Calculated properties

Formula	Space group	Case	Method	Remark	Maximum zone-center phonon frequency (no LO-TO splitting) [cm-1]
MoS2Se2V	P-6m2, no. 187	-	rVV10	without LO-TO splitting	382
Bi2Ti3	R-3m, no. 166	-	GGA-PBEsol	without LO-TO splitting	251
Al2NbRh3	P4/mmm, no. 123	same cell size and shape as NbRh3Ga2	r²SCAN	without LO-TO splitting	364
Al2B3As3Sb2	Imm2	at 8 GPa	MACE-MPA-0 (machine-learned potential)	without LO-TO splitting	531
PdPtTi6	Pm-3, no. 200	+2.25% isotropic strain within the (110) plane	EAM (force field)	without LO-TO splitting	411
Hf2SiB6	P6/mmm	-	HSE	without LO-TO splitting	915
BrClSr	R-3m, no. 166	-0.5% isotropic strain within the (11-20) plane	r²SCAN	without LO-TO splitting	177
Ga4AlPAs4	R3m	-1.5% biaxial strain in the (0001) plane	GGA-PBEsol	without LO-TO splitting	434
GeSi5	C2/m, no. 12	same cell size and shape as SnSi5	MACE-MPA-0 (machine-learned potential)	without LO-TO splitting	385
AuO4Re	I-4, no. 82	-	GGA-PBEsol	without LO-TO splitting	914
chalcopyrite-type CuN2P	-	-	GGA-PBEsol	without LO-TO splitting	980
CdCs2F6Na	Fm-3m, no. 225	+2.4% isotropic strain within the (001) plane	GGA-PBEsol	without LO-TO splitting	407
Al4As3N	Amm2, no. 38	+2% isotropic strain within the (010) plane	r²SCAN	without LO-TO splitting	555
AuBi2Ni	P-3m1, no. 164	-	GGA-PBEsol	doubtful: differences from other cells or methods may come from unequal k-meshes, smearings or other settings; without LO-TO splitting	184
As5BGa4	I-4m2, no. 119	ε_[100] = +2%, uniaxial	GFN1-xTB (tight binding)	without LO-TO splitting	509
Nb2RhV	P4/mmm, no. 123	+3% isotropic strain within the (001) plane	GGA-PBEsol	without LO-TO splitting	267
Al2PtRu	P4/mmm, no. 123	-	HSE	without LO-TO splitting	338
Cd4Hg2S4SeTe	P1, no. 1	(001) in-plane biaxial strain of +4.5%, no out-of-plane cell relaxation	Stillinger-Weber (force field)	without LO-TO splitting	333
AlMoPd6	P4/mmm, no. 123	-	EAM (force field)	without LO-TO splitting	261
Al3Bi2GaP2	R3m, no. 160	-	SevenNet-0 (machine-learned potential)	without LO-TO splitting	427
CrMnNb2	Fm-3m, no. 225	ε_[001] = +2%, uniaxial	HISS	without LO-TO splitting	295
BeCu2SnTe4	I-4, no. 82	ε_[100] = -1.6%, uniaxial	GGA-PBEsol	without LO-TO splitting	441
Mo5Ta3	Cmmm, no. 65	-	GGA-PBEsol	without LO-TO splitting	250
BaSc2Se6Sr	Cm, no. 8	-	MACE-MPA-0+D3(BJ) (machine-learned potential)	without LO-TO splitting	269
Cl4Cs3Fr3H2	C2/m, no. 12	-	r²SCAN	without LO-TO splitting	558
AsAu4BiIn2	Fmmm, no. 69	same cell size and shape as In2Au4SbBi	PET-OMat-S (machine-learned potential)	without LO-TO splitting	120
Bi2Mg4RbSb	P4/mmm, no. 123	same cell size and shape as CsMg4SbBi2	r²SCAN	without LO-TO splitting	264
AgInSn	P42/mmc	-	LDA	without LO-TO splitting	163
Rh2FeAl	P4/mmm	-	HSE	without LO-TO splitting	312
CuGaMg2Se4	I-42m, no. 121	ε_[110] = +1.6%, uniaxial	r²SCAN	without LO-TO splitting	300
ScCd3AlO6	R3m	at 4 GPa	GGA-PBEsol	without LO-TO splitting	709
Cs2K3NaRb2S4	Fmm2, no. 42	-	GGA-PBEsol	without LO-TO splitting	192